Compound & Symmetry & Method & Remark & Result \\
\hline
AgCuCdSnSe2S2 & P1 & r2SCAN & doubtful: the gap is so narrow that the bands may be inverted & electron effective mass m* 0.06 m0 \\
CaIr2BP & I4mm & LDA & - & mean atomic volume 14 Å^3/atom \\
CaSiSeO6 & P312, No. 149 & r2SCAN & - & mean atomic volume 11 Å^3/atom \\
ordered Pb2CdS1.5Se1.5 & C2/m, No. 12 & PBEsol & - & mean atomic volume 25 Å^3/atom \\